Simulation summary

* Gd2Si4CN6 [P21/c]: DFT (r2SCAN) minimum silicon–nitrogen bond distance d_min 1.72 Å, minimum silicon–carbon bond distance d_min 1.87 Å, minimum gadolinium–nitrogen bond distance d_min 2.35 Å